TaTe3 (P21/m, No. 11)
functional: PET-MAD-S 1.6+D3(BJ) (machine-learned potential)
lowest optical phonon at the zone centre (negative if imaginary): 40.24 cm⁻¹